First-principles data

Compound	Space group	Case	Method	Remark	Energy of substitution [eV]
ordered PtS0.5SeTe0.5	#6	P_Se center (site 1 of 2), sublattice concentration 1/8	PET-OMAD-S (machine-learned potential)	doubtful: it includes the strain energy of another functional's geometry	0.3
Ge2SbGaTe5	P3m1	Si substituting for Sb, 1 in 4	vdW-DF2	doubtful: it includes the strain energy of another functional's geometry	0.8
pyrite-type SnO2	Pa-3	In substituting for Sn, 1 in 8	revPBE	doubtful: it includes the strain energy of another functional's geometry	1.8
C15 CaAl2	-	Si_Al center, sublattice concentration 1/16	DFT-LDA	doubtful: it includes the strain energy of another functional's geometry	-0.1